DFT results

| compound | system | method | remark | bilayer E_bind per unit area [J/m2] |
|---|---|---|---|---|
| MoS2 | 2D slab, double layer, 180° relative rotation, S facing a hollow of the other layer | PET-MAD-S 1.6+D3(BJ) (machine-learned potential) | - | 0.453 |
| ordered In0.5Ga0.5S | 2D slab, two stacked monolayers, same orientation, sulfur over hollow sites | PBE+D3(BJ) | - | 0.286 |
| BiSbSTe2 | 2D slab, bilayer, parallel stacking, Te over S | PBE+D3(BJ) | - | 0.223 |
| BiSbTe3 | 2D slab, bilayer, parallel stacking, Te above subsurface Te | PBE+D3 | - | 0.352 |
| ordered GaSe0.5S0.5 | 2D slab, double layer, 180° relative rotation, S facing a hollow of the other layer | LDA | - | 0.138 |
| ZrS2 | 2D slab, 180°-twisted bilayer with S directly above non-interfacial S | LDA | - | 0.257 |
| ScSbSe2Te | 2D slab, bilayer, parallel stacking, Te over Sb | PBE+D3(BJ) | - | 0.379 |
| CdF2 | 2D slab, bilayer, parallel stacking, F above subsurface F | PBE+D3(BJ) | - | 0.203 |
| Bi2Se3 | 2D slab, bilayer, 180° twist, Se on top of Bi | SevenNet-l3i5+D3(BJ) (machine-learned potential) | - | 0.350 |
| MoSSe | 2D slab, two stacked monolayers, same orientation, selenium over hollow sites | PET-OMAD-S+D3(BJ) (machine-learned potential) | - | 0.873 |
| InTe | 2D slab, bilayer, 180° twist, Te on top of In | LDA (VWN) | doubtful: it includes the strain energy of another functional's geometry | 0.173 |
| GaSe | sheet, two layers, turned 180°, Se over Se | r2SCAN+D3(BJ) | - | 0.167 |